cubic mercuric telluride (F-43m) (under uniaxial strain of +0.8% in the [001] direction) was studied in PBEsol, where its strain energy per atom equals 0.127 meV per atom and its uniaxial stress σ (positive in tension) equals 0.164 GPa.